Calculated properties

Formula; Symmetry; System; Theory; Remark; Equilibrium activation energy of diffusion by Al vacancies, from its most stable site (Nb-rich) [eV]; Equilibrium activation energy of diffusion by Al vacancies, from its most stable site (Al-rich) [eV]
NbAl3; I4/mmm; dissolved V, rich limits set by the pure elements or spontaneous vacancies, ignoring other compounds; optB86b-vdW on r2SCAN geometries; "the same calculation in r2SCAN missed its lab check; this route is in doubt"; 2.59; 5.39